First-principles data

Mn2ZnO6 [P-31m], (10-11) surface, 11.9 Å film | HSE06 hybrid DFT (remark: doubtful) | ionization energy: 7.62 eV